Within r2SCAN+rVV10, NiAu$_{2}$(CN)$_{8}$·8H$_{2}$O (P$\bar{1}$) is found to have a hole mass (along a) of 48 m_e.

Within DFT (r2SCAN), CoS$_{2}$ (Pnma) is found to have a hole mass (along b) of 2.5 m_e, a hole mass (along c) of 3.0 m_e and a hole mass (along a) of 3.7 m_e.

Within DFT (r2SCAN), Li4SnSb2 (R-3m) is found to have a hole mass (in the ab plane) of 0.36 m_e and a hole mass (along c) of 0.64 m_e.

CsPbHoCl6 (P312) was studied in r2SCAN+rVV10, where its hole mass (in the ab plane) equals 6.7 m_e and its hole mass (along c) equals 23 m_e.

Within DFT (r2SCAN), Rb$_{2}$C$_{2}$ (Pnma) is found to have a hole mass (along a) of 1.4 m_e, a hole mass (along b) of 6.3 m_e and a hole mass (along c) of 42 m_e.

Within r2SCAN+rVV10, C$_{12}$H$_{12}$N$_{2}$O$_{2}$S$_{2}$ (P2$_{1}$/c) is found to have a hole mass (along b) of 2.4 m_e and a hole mass (along c) of 4.6 m_e.

CsLiSO4 (Pnma) was studied in DFT (r2SCAN), where its hole mass (along c) equals 3.0 m_e, its hole mass (along b) equals 3.1 m_e and its hole mass (along a) equals 30 m_e.

LaTiO$_{2}$N (P2$_{1}$) was studied in DFT (r2SCAN), where its hole mass (along b) equals 0.49 m_e, its hole mass (at 4° from the normal to the bc plane) equals 4.5 m_e and its hole mass (at 4° from c) equals 17 m_e.